| Crystal | Space group | Case | Functional | Remark | Zr-91 spin-dipolar hyperfine constant A$_{dip}$ (A∥ = A$_{iso}$ + 2A_dip) [MHz] |
|---|---|---|---|---|---|
| monoclinic ZrO2 | P21/c | C on O's site next to Ti on Zr's site, charge +1, spin 1/2, on the O site with 3 Zr at a mean 2.09 Å, about C1 symmetry, nucleus: Zr with 6 O at 2.04 to 2.28 Å and 1 C at 2.69 Å, 2.69 Å from the atom with the most spin | hybrid DFT (HSE06) | hardly checked against measurements for such a metal; this charge is never the stable one; the isotropic part lacks core polarization | -2.16 |